Calculated properties

Within r2SCAN, RhAl (space group Pm$\bar{3}$m) (under uniaxial tension along [111], all other stress components relaxed) (remark: past the first instability in r2SCAN) is found to have a lateral strain in the [1$\bar{1}$0] direction at 17.5% elongation of -4.2 %, a lateral strain in the [1$\bar{1}$0] direction at 20% elongation of -4.8 %, a lateral strain in the [1$\bar{1}$0] direction at 22.5% elongation of -5.3 %, a lateral strain in the [1$\bar{1}$0] direction at 25% elongation of -5.8 %, a lateral strain in the [1$\bar{1}$0] direction at 27.5% elongation of -6.4 % and a lateral strain in the [1$\bar{1}$0] direction at 30% elongation of -6.9 %.
gaseous InBr3(CO) (name: tribromo(carbonyl)indium) was studied in binary-encounter-Bethe (BEB) theory on G0W0 levels//ωB97X-D3(BJ) (remark: not checked against measurements), where its electron-impact TICS at 100 eV equals 18.2 Å², its electron-impact TICS at 200 eV equals 14.3 Å², its electron-impact TICS at 500 eV equals 8.40 Å² and its electron-impact TICS at 1000 eV equals 5.11 Å².